DFT results

Crystal  Symmetry  System  Functional  Atomic volume [Å^3/atom]
La4AlGa3  Cm  +2% biaxial strain in the (001) plane  PBEsol  28
KRb2VO4  I-42m, No. 121  2.5 GPa  r²SCAN  19
ordered BeHg2Te0.5Se2.5  Cm, No. 8  biaxial ε∥ = -4.5%, (001) plane  PET-OMAD-S+D3(BJ) (machine-learned potential)  23
In2Ga2AlAs5  Imm2  -  r²SCAN  25